First-principles data

CHCHCHC adsorbed on Ir(211) by rev-vdW-DF2 -> nearest surface Ir distance from adsorbate C 1.99 Å, adsorbate C–C bond length 1.43 Å, length of the longest C-H bond within the adsorbed species 1.10 Å